Simulation summary

[r²SCAN+rVV10] polar orthorhombic (Pca21) Hf0.5Zr0.5O2 with N on 1.56% of the anion sites and F on 1.56% of the anion sites, stress-free, one quasi-random Hf16Zr16O62NF cell: average Born effective charge of Hf = 5.23 e, average Born effective charge of Zr = 5.31 e, average Born effective charge of O = -2.64 e, average Born effective charge of N = -3.18 e, average Born effective charge of F = -1.61 e
[r²SCAN+rVV10] m-phase HfO2 with P21/c symmetry, coherent with the (111) plane of the polar phase at -3% biaxial strain, in its own most stable orientation (remark: the monoclinic phase is strongly distorted): average Born effective charge of Hf = 5.15 e, average Born effective charge of O = -2.57 e
[r²SCAN+rVV10] Hf0.5Zr0.5O2 with the monoclinic P21/c structure, N incorporated on 3.12% of anion sites, O-site vacancies (1.56%) providing charge compensation, film constrained in plane to the (001) net of the polar phase, biaxially strained by 0%, own lowest-energy orientation, alloy modeled by one Hf16Zr16O61N2 SQS: average Born effective charge of Hf = 5.13 e, average Born effective charge of Zr = 5.23 e, average Born effective charge of O = -2.61 e, average Born effective charge of N = -3.12 e
[r²SCAN+rVV10] sub-stoichiometric tetragonal HfO2 (P42/nmc) with 1.56% uncompensated vacancies on O sites, sharing the in-plane lattice of the polar phase's (001) film at 0% biaxial strain, in the orientation where its own energy is lowest, Hf32O63 computational cell: average Born effective charge of Hf = 5.22 e, average Born effective charge of O = -2.65 e